{"compound": "MnCO3", "space_group": "P2/c, no. 13", "system": "Sn substitutional on C (SnC), substitution level 1/6", "method": "PBEsol+DMFT", "remark": "not the ground state", "largest lasting moment of a d shell in the paramagnet [μB]": 4.865, "largest instantaneous moment of a d shell [μB]": 4.878}
{"compound": "A15 Mo", "system": "(001) facet, film 5.6 angstroms in thickness", "method": "DFT (LDA)", "remark": "doubtful: it includes the strain energy of another functional's geometry", "surface energy [J/m²]": 3.40, "experimental value": "Mo (bcc, Im-3m): mean surface energy = 2.2 J/m²"}